## Cl-terminated Si(100)-(2×1) (one Cl per dimer atom), surface Si atom (bonded to 3 Si, and to F of the adsorbate; 2.0 Å below the adsorbate-free surface's top heavy atom) beside reacted HfF4 (turned into ClF4Hf (with Cl from the slab, on Si)), areal coverage of 0.85 per square nanometer
HSE06 ΔSCF on r2SCAN+rVV10 geometries results
remark: its lab check passed, but had no case like this; other products may be lower
Si 2p3/2 BE (vs. E$_{vac}$ of the adsorbate-free surface, one-point calibration to experiment): 106.37 eV
binding energy offset of the silicon 2p3/2 photoemission peak from the substrate's own peak: 1.30 eV